DFT results

According to DFT (PBEsol), Li1 Na1 O6 Ru2 [C2, #5] (remark: doubtful: the cell and its end members may not have kept one structure) has an energy of mixing from LiRuO3 and NaRuO3 in the C2/m structure of 21.26 meV/atom.